First-principles data

At the r2SCANh level, KAg11Hg6Ge6S24 (P1) (nonmagnetic calculation) shows an energy of formation of -0.37 eV per atom.
According to DFT-r2SCAN, LaSc4As5 (I4/m) has an energy of formation of -1.56 eV per atom.
According to r2SCAN+rVV10, GdSc22AlTe12S24 (Pm) has an energy of formation of -1.89 eV per atom.
According to HSE06+D3, WO(PO4)F (P-1) has an energy of formation of -2.24 eV per atom.
At the DFT-HSE06 level, La3Y5Mg4Te4Se12 (Pm) shows an energy of formation of -1.83 eV per atom.
According to r2SCAN+U, Ba16BeV7F48 (P-1) has an energy of formation of -3.78 eV per atom.
At the r2SCAN+rVV10 level, La2Se3 (Pnma) shows an energy of formation of -2.36 eV per atom. Measurements on La2Se3 (I-43d) find a formation enthalpy of -223 kcal/mol (298 K).
At the DFT-r2SCAN level, InGaP2 (P-42c) (no spin) shows an energy of formation of -0.42 eV per atom.
At the DFT-HSE06 level, RbLiO (Pnma) shows an energy of formation of -1.38 eV per atom.
At the r2SCAN+rVV10 level, CdZn2S3 (Cc) shows an energy of formation of -0.90 eV per atom.
At the DFT-r2SCAN level, BaTmCuS3 (Pnma) shows an energy of formation of -1.95 eV per atom.
At the r2SCAN+rVV10 level, BiAl2Te4 (P4/nnc) shows an energy of formation of -0.47 eV per atom.
At the DFT-r2SCAN level, Y6Zr6N11 (C2/m) shows an energy of formation of -1.88 eV per atom.
According to DFT-r2SCAN, HoAgTi2O6 (Pm) has an energy of formation of -3.01 eV per atom.
According to r2SCAN+U, V7SiO20 (P-1) has an energy of formation of -2.25 eV per atom.
According to DFT-r2SCAN, Cu2In2Sn (I4/mmm) has an energy of formation of 0.17 eV per atom.